DFT results

r2SCAN with HSE06 band edges gives Si$_{\mathrm{N}}$ in Ba$_{4}$N$_{4}$Ti (P$\bar{1}$) (atomic position 2i: 0.08, 0.64, 0.14) a number of unpaired electrons in the 0 charge state of 1.